Simulation summary

| compound | theory | remark | result |
|---|---|---|---|
| Fm-3m NbN(100) on P3121 Te(10-10) | r2SCAN+rVV10 with HSE06 band edges | this method failed a lab check: a barrier's change between two metals on one substrate | n-type SBH 0.416 eV; p-type SBH -0.00473 eV |
| bcc tungsten(100) on top of orthorhombic indium(I) bromide (010) | r2SCAN+rVV10 with HSE06 band edges | this method failed a lab check: a barrier's change between two metals on one substrate | n-type SBH -0.144 eV; p-type SBH 1.45 eV |
| hexagonal LaGa₂(0001) on top of orthorhombic aluminum titanate (011) | r2SCAN+rVV10 with HSE06 band edges | this method failed a lab check: a barrier's change between two metals on one substrate | n-type SBH 0.400 eV; p-type SBH 4.32 eV |
| Cmcm FeAl6(111) on Pm-3m Na3OCl(100), fit 2 | r2SCAN+rVV10 with HSE06 band edges | this method failed a lab check: a barrier's change between two metals on one substrate | n-type SBH -0.0235 eV; p-type SBH 3.68 eV |
| monoclinic tantalum diantimonide (20-1) on top of cubic cesium hydride (100) | r2SCAN+rVV10 with HSE06 band edges | this method failed a lab check: a barrier's change between two metals on one substrate | n-type SBH 2.68 eV; p-type SBH 0.540 eV |
| tetragonal BaNb₄O₆(001) on top of cubic zinc selenide (110) | r2SCAN+rVV10 with HSE06 band edges | this method failed a lab check: a barrier's change between two metals on one substrate | n-type SBH 0.760 eV; p-type SBH 1.58 eV |
| palladium(111)/potassium chloride (001) interface | r2SCAN+rVV10 with HSE06 band edges | - | n-type SBH 3.16 eV |
| orthorhombic Pd₃Te₂(110) on top of tetragonal Cs₂HgO₂(101) | r2SCAN+rVV10 with HSE06 band edges | this method failed a lab check: a barrier's change between two metals on one substrate | n-type SBH 1.64 eV; p-type SBH 1.77 eV |
| WSSe monolayer (S side down)/indium(101) | r2SCAN+rVV10 with HSE06 band edges | this method failed a lab check: a barrier's change between two contacts, against spectra | n-type SBH 0.184 eV; p-type SBH 1.75 eV |
| Cmcm VB(010) on Pa-3 SrN2O6(100) | r2SCAN+rVV10 with HSE06 band edges | this method failed a lab check: a barrier's change between two metals on one substrate | n-type SBH 1.57 eV; p-type SBH 4.21 eV |
| MoSSe monolayer (S side down)/Ti₃C₂Cl₂ | r2SCAN+rVV10 with HSE06 band edges | this method failed a lab check: a barrier's change between two contacts, against spectra | n-type SBH 0.321 eV; p-type SBH 1.63 eV |
| tetragonal Hf₃Ge(100) on top of monoclinic AlGa₃N₄(010) [wurtzite (11-20)] | r2SCAN+rVV10 with HSE06 band edges | this method failed a lab check: a barrier's change between two metals on one substrate | n-type SBH 1.43 eV; p-type SBH 2.30 eV |
| fcc platinum(110) on top of trigonal calcium iodide (0001) | r2SCAN+rVV10 with HSE06 band edges | this method failed a lab check: a barrier's change between two metals on one substrate | n-type SBH 1.81 eV; p-type SBH 2.47 eV |
| Al₀.₈Si₀.₂O₀.₉₇N₀.₄₂/gallium nitride insulator-semiconductor interface | r2SCAN with hybrid band edges | a learned potential made the glass; this method failed a lab check: barrier for electrons | Ec(Al₀.₈Si₀.₂O₀.₉₇N₀.₄₂) - Ec(GaN) 2.47 eV |
| Pm-3m LaMg(110) on R-3m CuInO2(11-20) | r2SCAN+rVV10 with HSE06 band edges | this method failed a lab check: a barrier's change between two metals on one substrate | n-type SBH -0.0452 eV; p-type SBH 1.73 eV |
| hexagonal Ti₂GaC(0001) on top of orthorhombic bismuth vanadate (010) | r2SCAN+rVV10 with HSE06 band edges | this method failed a lab check: a barrier's change between two metals on one substrate | n-type SBH 0.334 eV; p-type SBH 3.22 eV |